{"compound": "Mg2BeP2 (magnesium beryllium phosphide)", "space_group": "P3m1, no. 156", "method": "PBEsol", "mh* (harmonic average over directions) [m0]": 0.449, "Voigt–Reuss–Hill shear modulus [GPa]": 26.49, "modulus of elasticity (Hill average) [GPa]": 70.30, "elastic stiffness c11 [GPa]": 142.0, "elastic stiffness c12 [GPa]": 41.87, "elastic stiffness c13 [GPa]": 56.13}
{"compound": "Mg2AgGaS4 (magnesium silver gallium sulfide)", "space_group": "I-42m, no. 121", "method": "PBEsol", "remark": "doubtful", "mh* (harmonic average over directions) [m0]": 2.041}
{"compound": "ScIn2N3", "space_group": "P-3m1", "method": "TASK", "mh* (harmonic average over directions) [m0]": 0.376}
{"compound": "Al2GeTe", "space_group": "I-42d, no. 122", "method": "SCAN", "mh* (harmonic average over directions) [m0]": 0.218}
{"compound": "Mg2AgInS4 (magnesium silver indium sulfide)", "space_group": "Cm, no. 8", "method": "r2SCAN", "remark": "doubtful", "mh* (harmonic average over directions) [m0]": 0.941}
{"compound": "Rb2CaCd2Te4", "space_group": "C2/m", "method": "PBEsol", "mh* (harmonic average over directions) [m0]": 0.442, "Voigt–Reuss–Hill shear modulus [GPa]": 11.68, "modulus of elasticity (Hill average) [GPa]": 29.41, "ν (Hill average)": 0.259, "longitudinal sound velocity vl (polycrystalline) [km/s]": 2.685}
{"compound": "CsTlSnCl5Br", "space_group": "Imm2, no. 44", "method": "mBEEF", "remark": "doubtful", "mh* (harmonic average over directions) [m0]": 1.744}
{"compound": "Be2SiGeP3Sb", "space_group": "P1, no. 1", "method": "PBEsol", "remark": "doubtful: the gap is so narrow that the bands may be inverted", "mh* (harmonic average over directions) [m0]": 0.227}
{"compound": "AgInSeTe", "space_group": "Cc, no. 9", "method": "r2SCAN", "mh* (harmonic average over directions) [m0]": 0.152, "ω_max(Γ) of the simulation cell [cm^-1]": 198.7}
{"compound": "K2NaVO8", "space_group": "I-42m", "method": "PBEsol", "mh* (harmonic average over directions) [m0]": 3.318, "Voigt–Reuss–Hill shear modulus [GPa]": 7.71, "modulus of elasticity (Hill average) [GPa]": 21.63, "elastic stiffness c11 [GPa]": 87.94, "elastic stiffness c12 [GPa]": 14.51, "elastic stiffness c13 [GPa]": 23.27}
{"compound": "CaMgAsBr", "space_group": "P4/nmm, no. 129", "method": "PBEsol", "mh* (harmonic average over directions) [m0]": 0.920, "Voigt–Reuss–Hill shear modulus [GPa]": 8.66, "modulus of elasticity (Hill average) [GPa]": 24.17, "elastic stiffness c11 [GPa]": 69.60, "elastic stiffness c12 [GPa]": 31.72}
{"compound": "CaAg2SiS4", "space_group": "I222, no. 23", "method": "r2SCAN", "mh* (harmonic average over directions) [m0]": 0.400, "ω_max(Γ) of the simulation cell [cm^-1]": 508.8}
{"compound": "Zn8Te7S", "space_group": "P3m1, no. 156", "method": "PBEsol", "mh* (harmonic average over directions) [m0]": 0.229, "Voigt–Reuss–Hill shear modulus [GPa]": 24.48, "modulus of elasticity (Hill average) [GPa]": 63.54, "ω_max(Γ) of the simulation cell [cm^-1]": 281.5, "energy of mixing ΔE_mix (reference states: ZnS and ZnTe, both in space group P63mc) [meV per atom]": 20.61, "ν (Hill average)": 0.298}
{"compound": "B5N2P2As", "space_group": "I-4m2, no. 119", "method": "r²SCAN+rVV10", "mh* (harmonic average over directions) [m0]": 0.275}
{"compound": "AgP3O6", "space_group": "P2/m, no. 10", "method": "PBEsol", "mh* (harmonic average over directions) [m0]": 1.062}
{"compound": "LuAlTa2O8", "space_group": "Imm2", "method": "r2SCAN", "remark": "doubtful: two programs disagree under PBEsol", "mh* (harmonic average over directions) [m0]": 1.674}
{"compound": "Mg3PBrI2", "space_group": "Pm, no. 6", "method": "rMGGAC", "remark": "doubtful", "mh* (harmonic average over directions) [m0]": 0.761}
{"compound": "Tl3TeI", "space_group": "C2/m, no. 12", "method": "LDA", "mh* (harmonic average over directions) [m0]": 0.349}
{"compound": "LiCdCl3", "space_group": "Pm-3m", "method": "r2SCAN", "mh* (harmonic average over directions) [m0]": 0.576}
{"compound": "Hf2SnGeO8", "space_group": "Cmmm, no. 65", "method": "r2SCAN", "mh* (harmonic average over directions) [m0]": 1.738, "Voigt–Reuss–Hill shear modulus [GPa]": 115.4, "modulus of elasticity (Hill average) [GPa]": 296.6, "ν (Hill average)": 0.285, "longitudinal sound velocity vl (polycrystalline) [km/s]": 6.887}
{"compound": "Rb2CaCdF6 (rubidium calcium cadmium fluoride)", "space_group": "Fm-3m, no. 225", "method": "AK13", "remark": "doubtful", "mh* (harmonic average over directions) [m0]": 1.806}
{"compound": "YInGe2O7", "space_group": "C2, no. 5", "method": "r2SCAN", "mh* (harmonic average over directions) [m0]": 1.468, "ω_max(Γ) of the simulation cell [cm^-1]": 918.3}
{"compound": "Cs3RbPd2Te3Se", "space_group": "P1, no. 1", "method": "vdW-DF3-opt2", "mh* (harmonic average over directions) [m0]": 0.911, "energy of mixing ΔE_mix (reference states: Cs3RbPd2Te4 and Cs3RbPd2Se4, both in space group C2) [meV per atom]": 8.173}
{"compound": "BaGa2PbO6 (barium gallium lead oxide)", "space_group": "R-3, no. 148", "method": "r²SCAN+rVV10", "remark": "doubtful", "mh* (harmonic average over directions) [m0]": 1.992}
{"compound": "LiNa2CuO2 (lithium sodium copper oxide)", "space_group": "I4/mmm, no. 139", "method": "PBEsol", "remark": "doubtful", "mh* (harmonic average over directions) [m0]": 2.601}
{"compound": "Hg2MoWO8", "space_group": "C2", "method": "optB86b-vdW+U", "mh* (harmonic average over directions) [m0]": 3.394}
{"compound": "CsMgBeCl5 (cesium magnesium beryllium chloride)", "space_group": "P1, no. 1", "method": "LDA+SOC", "remark": "doubtful", "mh* (harmonic average over directions) [m0]": 2.051}
{"compound": "Ag2ScGaSSe3", "space_group": "P1, no. 1", "method": "SG4", "mh* (harmonic average over directions) [m0]": 0.857, "Voigt–Reuss–Hill shear modulus [GPa]": 10.43, "modulus of elasticity (Hill average) [GPa]": 28.48, "ω_max(Γ) of the simulation cell [cm^-1]": 354.6, "energy of mixing ΔE_mix (reference states: Ag2Ga2SSe3 and Ag2Sc2SSe3, both in space group C2) [meV per atom]": 7.389, "ν (Hill average)": 0.365}
{"compound": "CuCd2AlSe4 (copper cadmium aluminum selenide)", "space_group": "I-42m, no. 121", "method": "PBEsol", "mh* (harmonic average over directions) [m0]": 0.405, "Voigt–Reuss–Hill shear modulus [GPa]": 20.58, "modulus of elasticity (Hill average) [GPa]": 55.49, "elastic stiffness c11 [GPa]": 76.91, "elastic stiffness c12 [GPa]": 51.24}
{"compound": "HfSeH2", "space_group": "R3m", "method": "vdW-DF3-opt1", "remark": "doubtful", "mh* (harmonic average over directions) [m0]": 0.566}
{"compound": "RbK2P (rubidium potassium phosphide)", "space_group": "Fm-3m, no. 225", "method": "PBEsol", "remark": "doubtful", "mh* (harmonic average over directions) [m0]": 1.012}
{"compound": "Li2YScSeS3", "space_group": "Pm, no. 6", "method": "EV93", "mh* (harmonic average over directions) [m0]": 0.865}